Within r2SCAN on HSE06 geometries, Al on Hf's site next to N on O's site in HfO2 (Pca21) (charge -1, spin 1/2, on the O site with 3 Hf at a mean 2.10 Å, about C1 symmetry, nucleus: O with 3 Hf at 2.02 to 2.16 Å, 2.69 Å from the atom with the most spin) (remark: the electron may be partly the host's own) is found to have a ¹⁷O NQCC of 1.53 MHz and a Voronoi spin population of the atom of 0.045 electrons.